{"formula": "Co2CuAl2", "sg": "I4mm", "xc": "GGA-PBEsol", "volume per atom [Å³ per atom]": 11.4}
{"formula": "CuAuNiSn2", "sg": "P3m1", "xc": "LAK", "remark": "doubtful: it includes the strain energy of another functional's geometry", "E_f [eV/atom]": 0.08}
{"formula": "Ba2LiCuAs2", "sg": "Amm2", "case": "2 + 2 superlattice", "xc": "GGA-PBEsol", "E_f [eV/atom]": -0.73}
{"formula": "Mg4Ta2Pd3Pt3", "sg": "P4/mmm", "case": "1 + 1 superlattice", "xc": "r²SCAN+SOC", "remark": "doubtful: it includes the strain energy of another functional's geometry", "E_f [eV/atom]": -0.68}
{"formula": "Hf2Ti2Te3Se3", "sg": "P-1", "case": "2 + 2 superlattice", "xc": "GGA-PBEsol", "magnetization M [μB per atom]": 0.05}
{"formula": "anti-CdI2-type dititanium oxide", "sg": "P-3m1", "xc": "BEEF-vdW", "volume per atom [Å³ per atom]": 12.4}
{"formula": "Sr2CeZrN4", "sg": "P2/m", "case": "1 + 1 superlattice", "xc": "LDA", "remark": "doubtful: the gap is so narrow that the bands may be inverted", "effective mass of electrons [m_0]": 0.31}
{"formula": "Mn4Fe2Pb3Ge3", "sg": "Pmma", "case": "2 + 2 superlattice", "xc": "PET-OMat-S (machine-learned potential)", "bulk modulus K [GPa]": 101}
{"formula": "ZrNbCN", "sg": "Pmma", "xc": "HSE03+SOC", "electronic density of states near the Fermi level (within about 0.4 eV) [states/eV per atom]": 0.228}
{"formula": "TaNi3AlGa", "sg": "Pmmm", "case": "1 + 1 superlattice", "xc": "r²SCAN", "average bond length from Ga to its 8 closest atoms [angstrom]": 2.467}
{"formula": "TaNbPd", "sg": "P4/mbm", "case": "1 + 1 superlattice", "xc": "TM", "power reflection coefficient at 589 nm [%]": 61.48, "refractive index at a wavelength of 589 nm": 3.162, "refractive index at a wavelength of 193 nm": 1.367, "Im(ñ) at 193 nm": 2.090}
{"formula": "Y2Co3RuSi4", "sg": "P-4m2", "xc": "GGA-PBEsol", "E_f [eV/atom]": -0.90}